With DFT (r2SCAN), we obtain for EuIrIn4 (Cmcm) a ΔEf of -0.49 eV/atom. Calculations on CaInPt2 (Pmma) with DFT (r2SCAN) yield a magnetization M of 0.00 μ_B/atom. With DFT (r2SCAN), we obtain for GeNiSc (Pnma) a theoretical density of 6.34 g/cc, an E_compound − E_competing phases of -63 meV/atom, a cohesive energy of 5.04 eV/atom and a DOS(EF) of 0.43 per eV per atom. With DFT (PBE), we obtain for LiMgMn2Te4 (I-4) a magnetization M of 1.12 μ_B/atom. With DFT (r2SCAN), we obtain for GdGeTa3 (Pmmn) a largest atomic magnetic moment of 7.27 μB, a magnetization of 0.00 T, an abs(P(EF)) of 0.0 % and a lowest energy among non-FM spin configurations, referenced to FM of -1 meV per magnetic atom. With HSEsol, we obtain for InLi5Te4 (I-4) a magnetization M of 0.00 μ_B/atom. With r2SCAN+U+rVV10, we obtain for FeMoCl6 (R3) a largest atomic magnetic moment of 4.04 μB, a magnetization of 0.12 T and a lowest energy among non-FM spin configurations, referenced to FM of -41.6 meV per magnetic atom. With G0W0 from HSE06, we obtain for AuCs2Sb (Cmcm) (start: HSE06) a minimum direct G0W0 band gap (HSE06 starting point) of 2.29 eV and a G0W0 offset of the lowest direct gap above the band gap (HSE06 starting point) of 0.06 eV. Calculations on GaPt3 (I-4) with DFT (r2SCAN) yield a magnetization M of 0.00 μ_B/atom. With DFT (r2SCAN), we obtain for BiRhTb (P63mc) (remark: 4f moments left out) a magnetization M of 0.00 μ_B/atom. With DFT (PBE), we obtain for Y3MgH4 (P4/mmm) a magnetization M of 0.00 μ_B/atom. With DFT (PBE), we obtain for F2Sn (Fm-3m) a theoretical density of 5.07 g/cc, an E_compound − E_competing phases of 77 meV/atom and a cohesive energy of 4.02 eV/atom. In the lab, F2Sn (C2/c) shows a density of 4.85 g/cm³ (293 K) and a cohesive energy of 3.81 eV per atom (heats of formation).